When an O atom (bonded to 3 In and 1 Zn; 2.51 Å from the defect) at an O vacancy (charge +2; the missing O was bonded to 1 In, 1 Ga and 1 Zn; nearest metals Ga at 1.7 Å, Zn at 2.4 Å, In at 2.9 Å, Zn at 3.1 Å and In at 3.6 Å) in a-InGaZnO₄ model prepared by cooling at 270 K/ps is calculated with r2SCAN (remark: such values missed their lab check; a learned potential made the glass; the structure isn't a minimum in HSE06; the sign means little, as η is near 1), the oxygen-17 quadrupolar coupling C_Q is 2.33 MHz and the quadrupole asymmetry parameter η is 0.98.